First-principles data

TiO2 in the anatase structure with Ti-site substitution of 2 Sn per 8 f.u. (one quasirandom arrangement, vanishing stress tensor, sp. gr. C2/m, ideal anatase crystal axes labeled so that a ≤ b) was studied in PBEsol on r²SCAN+rVV10 geometries (remark: not checked against measurements), where its mean Z*aa(O) equals -2.90 e, its ⟨Z*bb⟩ of O equals -2.85 e and its mean Z*cc(O) equals -2.58 e.